| Compound | Symmetry | Case | Functional | Remark | Result | lab value |
|---|---|---|---|---|---|---|
| Ag₃As | P6₃/mmc, hexagonal | Asᵢ× center, 24-atom supercell, Ag-rich conditions | r2SCAN | - | defect formation enthalpy ΔHf 1.45 eV | - |
| Sc₂InAl₃N₆ | P31m, trigonal | - | PET-OMat-S (machine-learned potential) | - | modulus of rigidity (Hill average) 68.97 GPa; E_Hill 179.8 GPa; frequency of the highest optical mode at Γ in the computed cell 683.7 cm^-1; mixing enthalpy with respect to P3m1 InAlN₂ and P3m1 ScAlN₂ 3.638 meV/atom; polycrystalline Poisson's ratio ν (Hill average) 0.303; longitudinal acoustic velocity (polycrystalline average) 7.823 km s⁻¹ | - |
| TiPdSi₂(010) slab | Pmn2₁, orthorhombic | 11.4 Å thick | PBE | doubtful: it includes the strain energy of another functional's geometry | surface formation energy 0.84 J/m^2 | - |
| rock-salt PbTe(001) slab | Fm3̄m, cubic | 9.7 Å thick | PBE | doubtful: it includes the strain energy of another functional's geometry | surface formation energy 0.19 J/m^2 | - |
| TiIrO4 | Cmmm | neutral O vacancy (next to 1 Ir and 2 Ti), 24-atom cell, from the pure elements | PBEsol | - | defect formation enthalpy ΔHf 3.76 eV | - |
| α-cristobalite GeO2 | P41212 | (100) surface, 7.4 Å film | PBEsol | - | average nearest-neighbor distance ⟨dNN⟩ 1.749 Å; separation of the film's two opposite outermost atomic planes 4.894 Å; shortest interatomic distance 1.739 Å | - |
| SrSi2 | - | (001) film, about 8 Å thick, with Ge for the outermost Si | HSE06 | - | calculated energy band gap 0.00 eV | - |
| hcp Pb(0001) slab | - | 11.7 Å thick | PBEsol | doubtful: it includes the strain energy of another functional's geometry | surface formation energy 0.36 J/m^2 | Pb (fcc, Fm-3m): mean surface energy = 0.56 J/m² |